Simulation summary

Co3Cr3Te2O16 (Cm)
functional: r²SCAN+U
hole effective density of states (Nv) at 300 K: 1.9e+20 cm^-3
separation of the two highest valence bands in the VBM spin channel: 0.08 eV
absolute VBM↑–VBM↓ separation: 0.61 eV